Calculated properties

With r2SCAN+rVV10, we obtain for an antipolar o-HfO2 (211) film (Pbca, freestanding, 5 cation layers thick) (reference cell for hkl: 10.0 × 5.2 × 5.0 Å, O → NH substitutions per face: 4 per 89 Å²) (remark: not checked against measurements) a change from the bulk in the spacing between cation layers 1 and 2 (counted from the surface, mean of both faces) of -0.3 % and a change from the bulk in the spacing between cation layers 2 and 3 (counted from the surface, mean of both faces) of 0.2 %.
Calculations on an m-Hf0.5Zr0.5O2 (011) slab in vacuum (P21/c, 8 cation layers) (alternating planes of hafnium and zirconium, uptake of 3 NH3 per 38 Å² cell on each face) with r2SCAN+rVV10 (remark: not checked against measurements; sensitive to the arrangement of H) yield a change from the bulk in the spacing between cation layers 1 and 2 (counted from the face with the higher vacuum level) of -3.0 %, a change from the bulk in the spacing between cation layers 2 and 3 (counted from the face with the higher vacuum level) of 1.1 %, a change from the bulk in the spacing between cation layers 3 and 4 (counted from the face with the higher vacuum level) of -0.2 %, a change from the bulk in the spacing between cation layers 4 and 5 (counted from the face with the higher vacuum level) of 0.5 %, a change from the bulk in the spacing between cation layers 5 and 6 (counted from the face with the higher vacuum level) of 0.1 % and a change from the bulk in the spacing between cation layers 6 and 7 (counted from the face with the higher vacuum level) of 0.5 %.
With r2SCAN+rVV10, we obtain for a freestanding (0001)-oriented film of wurtzite AlN (P63mc, 6 cation layers thick) (2×2 cell, with 1 × (F⁻ added on the positive face and H⁺ added on the negative face) per 33 Å² cell, faces named by its polarization as cut) (remark: not checked against measurements; the film left that phase as it relaxed, and what it became depends on the search) a change from the bulk in the spacing between cation layers 1 and 2 (counted from the polarization's positive face) of -4.5 %, a change from the bulk in the spacing between cation layers 2 and 3 (counted from the polarization's positive face) of 10.2 %, a change from the bulk in the spacing between cation layers 3 and 4 (counted from the polarization's positive face) of -2.1 %, a change from the bulk in the spacing between cation layers 4 and 5 (counted from the polarization's positive face) of 9.1 % and a change from the bulk in the spacing between cation layers 5 and 6 (counted from the polarization's positive face) of -4.6 %.